## short-circuited capacitor of wurtzite Al<sub>0.67</sub>Sc<sub>0.33</sub>N (0001) between a Mo(110) bottom electrode and a W(110) top electrode, 8 cation planes thick, ordered alloy with zigzag chains of the rarer cation, bcc Mo and bcc W strained to fit the film, abrupt single-domain model, polarized away from the top interface
RPBE on r2SCAN+rVV10 geometries results
remark: the same calculation in HSE06 missed its lab check
n-type Schottky barrier with polarisation pointing away from the interface: 0.83 eV
electron injection barrier at the electrode to which the polarization points: 1.26 eV
Schottky barrier for holes Φ<sub>Bp</sub> (P away from the contact): 2.17 eV
φ<sub>Bp</sub> at the interface where P points from the film into the electrode: 1.73 eV

## polar tetragonal (P4mm) BaTiO<sub>3</sub>(001) slab between the (001) faces of two short-circuited vanadium electrodes, 17 cation planes thick, ending in BaO, bcc V strained to fit the film, started as one domain, polarity named as it started
r2SCAN+rVV10 results
remark: the same calculation in HSE06 missed its lab check; the electrode is strained by up to 5.9%; the film split into two opposed domains, so its polarization and field are only means; carriers spilled into the film in r2SCAN+rVV10, so barriers and fields reflect a pinned band edge, not the interface; rough, as the potential in the film isn't linear
n-type Schottky barrier with polarisation pointing away from the interface: -0.43 eV
electron injection barrier at the electrode to which the polarization points: -0.45 eV
Schottky barrier for holes Φ<sub>Bp</sub> (P away from the contact): 2.58 eV
φ<sub>Bp</sub> at the interface where P points from the film into the electrode: 2.61 eV

## a shorted capacitor of polar (Pca21) Hf0.5Zr0.5O2 (001) between RuAl(110) electrodes, 8 cation planes thick, ordered alloy, CsCl-type RuAl strained to fit the film, abrupt single-domain model, polarization counted from cubic fluorite, with 1/2 O added for each outermost cation at its top interface, polarized toward the top interface
r2SCAN+rVV10 results
remark: the same calculation in HSE06 missed its lab check
n-type Schottky barrier with polarisation pointing away from the interface: 1.61 eV
electron injection barrier at the electrode to which the polarization points: 1.64 eV
Schottky barrier for holes Φ<sub>Bp</sub> (P away from the contact): 2.99 eV
φ<sub>Bp</sub> at the interface where P points from the film into the electrode: 2.97 eV

## orthorhombic (Pca2_1) Hf<sub>0.5</sub>Zr<sub>0.5</sub>O<sub>2</sub>(001) ferroelectric capacitor with Ti-terminated TiN(111) electrodes at zero bias, 8 cation planes thick, ordered alloy, rock-salt TiN strained to fit the film, abrupt single-domain model, polarization counted from cubic fluorite, with 1/2 O removed and 1/2 N added for each outermost cation at its top interface, polarized toward the top interface
PBEsol with a finer k-mesh on r2SCAN+rVV10 geometries results
remark: the same calculation in HSE06 missed its lab check; the film became distorted at an interface
n-type Schottky barrier with polarisation pointing away from the interface: 0.82 eV
electron injection barrier at the electrode to which the polarization points: 0.42 eV
Schottky barrier for holes Φ<sub>Bp</sub> (P away from the contact): 3.20 eV
φ<sub>Bp</sub> at the interface where P points from the film into the electrode: 3.60 eV

## SrO-terminated SrVO<sub>3</sub>(001) top electrode / P4mm PbTiO<sub>3</sub>(001) / SrO-terminated SrRuO<sub>3</sub>(001) bottom electrode stack in short circuit, 17 cation planes thick, ending in TiO2, cubic perovskite SrRuO3 and cubic perovskite SrVO3 strained to fit the film, abrupt single-domain model, polarized away from the top interface
HSE06 band edges on the r2SCAN+rVV10 line-up results
remark: this method missed its lab check; carriers spilled into the film in r2SCAN+rVV10, so barriers and fields reflect a pinned band edge, not the interface
n-type Schottky barrier with polarisation pointing away from the interface: 1.45 eV
electron injection barrier at the electrode to which the polarization points: 0.18 eV
Schottky barrier for holes Φ<sub>Bp</sub> (P away from the contact): 1.41 eV
φ<sub>Bp</sub> at the interface where P points from the film into the electrode: 2.68 eV

## short-circuited Rh(111)/Hf<sub>0.5</sub>Zr<sub>0.5</sub>O<sub>2</sub>(111)/Rh(111) capacitor with the film in the ferroelectric Pca2_1 phase, 6 cation planes thick, ordered alloy, fcc Rh strained to fit the film, abrupt single-domain model, polarization counted from cubic fluorite, with 1/2 O added for each outermost cation at its top interface, polarized toward the top interface
r2SCAN+rVV10 results
remark: the same calculation in HSE06 missed its lab check
n-type Schottky barrier with polarisation pointing away from the interface: 2.20 eV
electron injection barrier at the electrode to which the polarization points: 2.84 eV
Schottky barrier for holes Φ<sub>Bp</sub> (P away from the contact): 2.40 eV
φ<sub>Bp</sub> at the interface where P points from the film into the electrode: 1.76 eV

## short-circuited TiN(111)/Al<sub>0.67</sub>Sc<sub>0.33</sub>N(0001)/TiN(111) capacitor with a wurtzite film and Ti-terminated electrodes, 8 cation planes thick, ordered alloy with zigzag chains of the rarer cation, rock-salt TiN strained to fit the film, abrupt single-domain model, with 1 N removed and 1 O added for each outermost cation at its top interface, polarized toward the top interface
PBEsol with a finer k-mesh on r2SCAN+rVV10 geometries results
remark: the same calculation in HSE06 missed its lab check; the electrode is strained by up to 5.6%; a band edge is near the Fermi level in r2SCAN+rVV10, so carriers may spill into the film
n-type Schottky barrier with polarisation pointing away from the interface: 0.31 eV
electron injection barrier at the electrode to which the polarization points: -0.05 eV
Schottky barrier for holes Φ<sub>Bp</sub> (P away from the contact): 2.32 eV
φ<sub>Bp</sub> at the interface where P points from the film into the electrode: 2.68 eV

## shorted capacitor of tetragonal (P4mm) PbZr0.5Ti0.5O3 (001) between Ru(0001) electrodes, 11 cation planes thick, ending in (Zr,Ti)O2, ordered alloy, hcp Ru strained to fit the film, abrupt single-domain model
TASK on r2SCAN+rVV10 geometries results
remark: the same calculation in HSE06 missed its lab check
n-type Schottky barrier with polarisation pointing away from the interface: 1.13 eV
electron injection barrier at the electrode to which the polarization points: 0.79 eV
Schottky barrier for holes Φ<sub>Bp</sub> (P away from the contact): 2.29 eV
φ<sub>Bp</sub> at the interface where P points from the film into the electrode: 2.63 eV